HSE06 hybrid DFT predicts that FeInCl6 (No. 2) (remark: doubtful: the result may have an error that comes from the set-up or the analysis) has a largest spin moment on one atom of 4.169 μB.